First-principles data

crystal; space group; system; method; frequency below which heat is carried (50%) [cm-1]; frequency below which heat is carried (90%) [cm-1]
orthorhombic barium carbonate; Pnma; at 300 K; DFT (r2SCAN); 52; 117